Crystal; Space group; System; Method; Remark; Result
CaTiO2Cl2; Pmm2; -; LDA; doubtful; hole conductivity effective mass (directional harmonic mean) 1.739 m_e
VMoSe4; P-6m2; -; LDA; -; net spin moment 0.13 μB per atom
Y2GeSiO7; Cm; +1% biaxial strain in the (001) plane; PBEsol; doubtful; hole conductivity effective mass (directional harmonic mean) 2.646 m_e
CoNiGeSi; P21; -; PW91; -; D(EF) 0.486 states/eV per atom